DFT results

[r²SCAN+rVV10] a single Sb adatom on Ta(100): nearest-neighbour distance to Ta at the saddle point for the most facile hop = 2.75 Å, zTS − z_top(clean) for the lowest-barrier hop = 2.35 Å, q_Bader(TS), lowest-barrier hop = -0.81 e, magnitude of the Hirshfeld atomic spin population N↑ − N↓ of the adatom at the easiest hop's saddle point = 0.00 μ_B